Crystal & Space group & Theory & Remark & Result \\
\hline
Ta$_{3}$Br$_{7}$ & Cmce, orthorhombic & rev-vdW-DF2 & not checked against measurements & harmonic free energy of formation at 200 °C (from solid Ta and Br2 gas at 1 bar) -0.799 eV/atom; harmonic free energy of formation at 300 °C (from solid Ta and Br2 gas at 1 bar) -0.740 eV/atom; harmonic free energy of formation at 400 °C (from solid Ta and Br2 gas at 1 bar) -0.681 eV/atom \\
copper dibromide (CuBr$_{2}$) & C2/m, monoclinic & optB88-vdW//rev-vdW-DF2 & not checked against measurements; has imaginary modes; open d shells are described poorly without a U & harmonic free energy of formation at 200 °C (from solid Cu and Br2 gas at 1 bar) -0.347 eV/atom; harmonic free energy of formation at 300 °C (from solid Cu and Br2 gas at 1 bar) -0.303 eV/atom; harmonic free energy of formation at 400 °C (from solid Cu and Br2 gas at 1 bar) -0.261 eV/atom \\
RhH & Fm-3m & r2SCAN+rVV10//rev-vdW-DF2 & not checked against measurements & harmonic free energy of formation at 200 °C (from solid Rh and H2 gas at 1 bar) 0.112 eV/atom; harmonic free energy of formation at 300 °C (from solid Rh and H2 gas at 1 bar) 0.135 eV/atom; harmonic free energy of formation at 400 °C (from solid Rh and H2 gas at 1 bar) 0.157 eV/atom \\
MoZn7 & Fm-3m & optB88-vdW//rev-vdW-DF2 & not checked against measurements & harmonic free energy of formation at 200 °C 0.002 eV/atom; harmonic free energy of formation at 300 °C 0.005 eV/atom; harmonic free energy of formation at 400 °C 0.008 eV/atom \\